Calculated properties

r2SCAN+rVV10 run on α-quartz SiO2(0001) (9.7 geminal silanols nm⁻²), reaction O-H* + AlMe3 → O-AlMe2* + CH4 (first ligand exchange), cell cross-section 1.44 nm² parallel to the surface finished: H-C distance at the transition state (a bond that the reaction forms) = 1.39 Å, Al-O distance at the transition state (a bond that the reaction forms) = 2.87 Å, O-H distance at the transition state (a bond that the reaction breaks) = 1.24 Å, Al-C distance at the transition state (a bond that the reaction breaks) = 2.09 Å, lower bound on the transition state's imaginary frequency = 958 cm-1